DFT results

Within DFT-PBEsol, Mg4PdCu in I422 (remark: doubtful) is found to have an electronic DOS in a window of about ±0.2 eV centered on the Fermi energy of 0.459 states/eV per atom.
CsSbS2 in R3m was studied in DFT-r2SCAN, where its effective mass of electrons equals 0.25 m_0.